ordered Ba0.25Ca0.75Se (space group Cmmm), on the lattice of BaCa3S4
functional: HSE06 hybrid DFT
ΘD (elastic): 319.8 K